crystal & space group & system & theory & density of states within about 0.2 eV of the Fermi level [states/eV per atom] & energy relative to the unstrained cell [meV/atom] & uniaxial stress, positive in tension [GPa] \\
\hline
CaCdPb & P-62m & +1% uniaxial deformation along [1-100] & PBEsol & 0.204 & 0.414 & 0.513 \\